Simulation summary

Formula, Space group, Method, Result
hexagonal TlICl₂, P6₃/mmc, HSE06, calculated band gap 2.99 eV
hexagonal Nb₇Fe₃B₈, P6/mmm, r²SCAN, log moment slope with log volume 1.40; hydrostatic bulk modulus 256 GPa
monoclinic MnH₂Cl₆, C2/c, r2SCAN+U+rVV10, magnetic moment 0.33 μB/atom
Ca2NiPtZn, Imm2, r²SCAN, plasma frequency 4.77 eV; rms Fermi velocity 6.06 ×10⁵ m/s; resistivity times mean free path 13.9 ×10⁻¹⁶ Ω m²; lowest plasma frequency 4.11 eV; highest plasma frequency 5.36 eV; resistivity times mean free path along best axis 11.0 ×10⁻¹⁶ Ω m²
monoclinic KYbBr₃, Cm, r2SCAN+rVV10, calculated least direct gap 0.39 eV; calculated band gap with spin-orbit coupling 0.00 eV
monoclinic NaPbTi₂O₆, C2/c, r²SCAN, absorption of a small sphere in water (400 to 700 nm) 3.1 μm²/μm³; absorption of a small sphere in water (700 to 1350 nm) 0.16 μm²/μm³
CaLaNi2Si4, Amm2, r²SCAN, nearest neighbours (Ni–Si) 2.29 Å; nearest neighbours (Ca–Si) 3.08 Å; nearest neighbours (La–Si) 3.12 Å
orthorhombic Mn₃Ru, Cmcm, r²SCAN, reflectance (450 nm) 54 %; reflectance (550 nm) 55 %; reflectance (633 nm) 54 %; reflectance (650 nm) 54 %
hexagonal Ta₂InC, P6₃/mmc, r²SCAN, unscreened plasma energy of free electrons 4.56 eV; least unscreened plasma energy over polarisations 3.22 eV; lowest plasmon 18.78 eV; sunlight absorbed by an opaque piece 47 %; daylight through a 10 nm film 27 %; width of hyperbolic range 0.00 eV
rhombohedral Rb₃CuSe₂, R-3c, r2SCAN+rVV10 shifted to the HSE06 gap, onset of direct absorption at 1 per μm 3.70 eV; calculated onset above band gap 0.85 eV; onset of direct absorption at 10 per μm 4.10 eV; direct absorption at 589 nm 0.00 per μm; efficiency of an ideal solar cell 0.5 μm thick by direct absorption 1.1 %
trigonal PdSnF₆, P-31c, r²SCAN, mean Bader basin volume (Pd) 14.8 Å³; mean Bader basin volume (Sn) 9.3 Å³; mean Bader basin volume (F) 14.3 Å³
V5O9, P1, r2SCAN+U, mean Bader charge (V) 2.11 e; mean Bader charge (O) -1.17 e